First-principles data

crystal & symmetry & case & functional & elastic strain energy [meV per atom] & uniaxial stress σ (positive in tension) [GPa] \\
\hline
Se & C2221 & +0.5% uniaxial strain along [100] & rev-vdW-DF2 & 0.050 & 0.227 \\